DFT results

crystal	space group	case	theory	remark	work function [eV]	observed
ordered GaAs₀.₅Sb₀.₅ (100) surface	P2₁	11.4 Å film	r2SCAN	-	4.56	-
Ce₂Pd₂Cd	-	(100) slab, about 12 Å thick, with La for the outermost Ce	PBEsol	-	2.74	-
VHf₂NbC₄ (010) surface	C2/m	7.9 Å film	r2SCAN	-	3.56	-
LaCoC (001) surface	P2₁/c	11.1 Å film	LDA	-	2.98	-
Ag₂Cu (110) surface	P4/nmm	8.0 Å film	r2SCAN	-	4.39	-
TiRhPtAu (100) surface	I4̄m2	11.9 Å film	r²SCAN+SOC	-	4.59	-
Sc5GeS4	I4/m	(100) surface, 8.2 Å film	HSE06	doubtful	2.94	-
rock-salt scandium arsenide (001) surface	-	10.8 Å film	r2SCAN	-	4.30	-
Ir2CuO6	P42/mnm	(100) surface, 6.7 Å film	PBEsol	-	6.44	-
Ru₃Co (0001) surface	P6₃/mmc	6.2 Å film	PBEsol	-	5.21	-
Pt8Ni	I4/mmm	(100) surface, 8.2 Å film	HSE06	doubtful	4.91	-
Y₂PdGe (110) surface	Amm2	11.5 Å film	HSE06	-	3.74	-
Fe2Rh6B	Fm-3m	(111) surface, 4.5 Å film	r2SCAN	-	4.98	-
barium iridate (BaIrO₃)	P6₃mc	(112̄0) surface plane, 11.4 Å film	r2SCAN	doubtful	4.19	-
Co₂Ni (001) surface	I4₁/amd	15.5 Å film	PBEsol	-	4.79	-
W2C	P-31m	(11-20) surface, 5.2 Å film	r²SCAN+SOC	-	4.00	W2C (phase not stated): work function = 4.58 eV (Richardson value, A = 190 A/cm2K2, thermionic emission)